Computed values

r²SCAN run on amorphous SiO2 with 4.1 Si-CH3 per nm², recoil ejection of Si(CH3)2 from the surface, kick along the outward normal to the group Si(CH3)2 as a whole, which has 2 Si-O bonds to the surface and whose Si lies 2.64 Å below the highest atom, 1.45 nm² cell at 0 K (remark: a learned potential made the glass) finished: mean length of its Si-O bonds to the surface (before the kick) = 1.65 Å, mean Si-C bond length within the group (before the kick) = 1.85 Å, mean C-H bond length within the group (before the kick) = 1.09 Å, initial net Bader charge of the group = 1.64 e, Bader partial charge on the recoil silicon atom before it is kicked = 3.00 e, mean Bader charge on the bonded O neighbors before the kick = -1.62 e
r²SCAN run on low-density amorphous InGaZnO4 (5.53 g/cm³), O atom (bonded to 1 In and 2 Ga; 2.75 Å from the defect) at an O vacancy (charge +2; the missing O was bonded to 3 In and 1 Ga; nearest metals Ga at 2.1 Å, In at 2.3 Å, In at 2.6 Å, In at 2.6 Å and Ga at 3.3 Å) (remark: such values missed their lab check; a learned potential made the glass; includes a lasting rearrangement of the glass) finished: ¹⁷O quadrupole coupling C_Q (eQV_zz/h) = 5.53 MHz, asymmetry ηQ of the quadrupole coupling tensor = 0.47